Calculated properties

Q: What does r2SCAN give for AlIn₃GeO₈ (space group Cm, monoclinic)?
A: The lowest zone-center optical phonon frequency (negative if imaginary) is 47.04 1/cm, the mean electronic dielectric constant ε∞ is 3.944 and the direction-averaged n(0) is 1.986.

Q: What does r²SCAN+rVV10 give for ordered Sn₀.₂₅Ge₀.₇₅O (space group P1, triclinic) (under biaxial strain of +2.25% in the (001) plane)?
A: The lowest zone-center optical phonon frequency (negative if imaginary) is 92.04 1/cm.

Task: estimate the PET-OMAD-S (machine-learned potential) result for MgYRh₄ (space group F-43m, cubic).
Answer: lowest zone-center optical phonon frequency (negative if imaginary) 48.45 1/cm

Task: estimate the PBEsol result for YRhCoP₂ (space group I-4m2, tetragonal) (lattice parameters set to CaRhCoP₂ values).
Answer: lowest zone-center optical phonon frequency (negative if imaginary) 128.1 1/cm